According to r2SCAN meta-GGA, LaIn₂Ge₂ (P-3m1) has an average interband ε₂ between 800 and 2500 nm of 26.
At the r2SCAN meta-GGA level, Ir₂TiSn (I4/mmm) shows an average interband ε₂ between 800 and 2500 nm of 25.
According to r2SCAN meta-GGA, Zr2Pt9Bi (P4/mmm) has an average interband ε₂ between 800 and 2500 nm of 28.
According to r2SCAN meta-GGA, ThRh2B2C (I4/mmm) has an average interband ε₂ between 800 and 2500 nm of 14.
According to r²SCAN+rVV10, BaSn₂Bi (Cmcm) has an average interband ε₂ between 800 and 2500 nm of 31.
According to r2SCAN meta-GGA, La₃Ag₄Si₄ (Immm) has an average interband ε₂ between 800 and 2500 nm of 17.
At the r2SCAN meta-GGA level, Cu3Ag (C2/m) shows an average interband ε₂ between 800 and 2500 nm of 9.8.
According to r2SCAN meta-GGA, TaCrPt₂ (P4/mmm) has an average interband ε₂ between 800 and 2500 nm of 31.
According to r2SCAN meta-GGA, YNi₂RuB (P4/mmm) has an average interband ε₂ between 800 and 2500 nm of 33.
According to r2SCAN meta-GGA, La₂MgPt₃Sn₄ (P-4m2) has an average interband ε₂ between 800 and 2500 nm of 21.
At the r2SCAN meta-GGA level, Hf₄ZrN₆ (Cmcm) shows an average interband ε₂ between 800 and 2500 nm of 16.
According to r2SCAN meta-GGA, Y₂Pt₄P₃ (I-4m2) has an average interband ε₂ between 800 and 2500 nm of 22.